Calculations on RbRh2P2 (I4/mmm) (element: Rh) with r²SCAN, harmonic yield a r2SCAN-calculated lowest optical vibrational frequency at Γ (minus sign for imaginary modes) of 73 1/cm, a r2SCAN wavenumber of the highest optical mode at Γ excluding the non-analytical term of 393 1/cm, a DFT (r2SCAN) frequency of the lowest-lying period-doubling lattice mode (imaginary taken as negative) of 36 1/cm, a largest imaginary phonon frequency (r2SCAN, given as negative, 0 if none) of 0 1/cm, a highest frequency in the r²SCAN phonon dispersion of 393 1/cm and a mean vibrational frequency from the r²SCAN functional of 208 1/cm.

With r²SCAN, harmonic, we obtain for Li6TlGe (P4/mmm) (at: M) a r2SCAN-calculated lowest optical vibrational frequency at Γ (minus sign for imaginary modes) of 66 1/cm, a r2SCAN wavenumber of the highest optical mode at Γ excluding the non-analytical term of 416 1/cm, a DFT (r2SCAN) frequency of the lowest-lying period-doubling lattice mode (imaginary taken as negative) of 14 1/cm, a largest imaginary phonon frequency (r2SCAN, given as negative, 0 if none) of 0 1/cm, a highest frequency in the r²SCAN phonon dispersion of 431 1/cm and a mean vibrational frequency from the r²SCAN functional of 240 1/cm.

Calculations on Zr2ReTc3 (R-3m) with r²SCAN, harmonic yield a r2SCAN-calculated lowest optical vibrational frequency at Γ (minus sign for imaginary modes) of 117 1/cm, a r2SCAN wavenumber of the highest optical mode at Γ excluding the non-analytical term of 294 1/cm, a DFT (r2SCAN) frequency of the lowest-lying period-doubling lattice mode (imaginary taken as negative) of 67 1/cm, a largest imaginary phonon frequency (r2SCAN, given as negative, 0 if none) of 0 1/cm, a highest frequency in the r²SCAN phonon dispersion of 294 1/cm and a mean vibrational frequency from the r²SCAN functional of 149 1/cm.

With r²SCAN, harmonic, we obtain for ScO (Fm-3m) a r2SCAN-calculated lowest optical vibrational frequency at Γ (minus sign for imaginary modes) of 481 1/cm, a r2SCAN wavenumber of the highest optical mode at Γ excluding the non-analytical term of 481 1/cm, a DFT (r2SCAN) frequency of the lowest-lying period-doubling lattice mode (imaginary taken as negative) of 123 1/cm, a largest imaginary phonon frequency (r2SCAN, given as negative, 0 if none) of 0 1/cm, a highest frequency in the r²SCAN phonon dispersion of 481 1/cm and a mean vibrational frequency from the r²SCAN functional of 309 1/cm.